When CdHg4Se3Te2 (Cm) is calculated with GGA-PBEsol, the shear modulus (Hill average) is 14.14 GPa, the Young's modulus (Hill average) is 38.53 GPa, the Poisson's ratio (Hill average) is 0.363, the longitudinal speed of sound in a polycrystal is 2.947 km/s, the transverse speed of sound in a polycrystal is 1.367 km/s and the elastic Debye temperature is 146.1 K.
When Fe2Rh5Cu (I4/mmm) is calculated with r²SCAN, the net moment is 0.00 μB per atom.
We ran HSE on CsRbOsO4 (C2) and found that its energy relative to the I-4 order with 100% unlike pairs is -0.282 meV/atom.
When CdHgZn₄Te₆ (P3m1) is calculated with B1WC, the theoretical band gap is 1.20 eV.